{"compound": "ZnHgSSe", "space_group": "P3m1, No. 156", "method": "HSE", "theoretical smallest direct gap [eV]": 1.150}
{"compound": "ZrMoS4", "space_group": "P-6m2, No. 187", "system": "neutral Mo on the Zr site, supercell of 24 atoms", "method": "PBE+D3(BJ)", "D(E) averaged from about 0.4 eV below to about 0.4 eV above EF [states/eV per atom]": 0.324}
{"compound": "GaAl2As3 (11-20)", "space_group": "P3m1, No. 156", "system": "8.0-Å-thick slab", "method": "r²SCAN", "theoretical band gap Eg [eV]": 1.45}
{"compound": "TaV (100)", "space_group": "P2_1/m, No. 11", "system": "8.3-Å-thick slab", "method": "RPBE", "E_vac − EF [eV]": 3.09}